DFT results

compound; space group; theory; result
trigonal C2 Cl2 La4 Te1; P-3m1, No. 164; r2SCAN+D4; density 5.38 g/cm³
tetragonal lithium lanthanum gold oxide LiLaAu4O8; I-4, No. 82; r2SCAN; volume 13.3 Å³/atom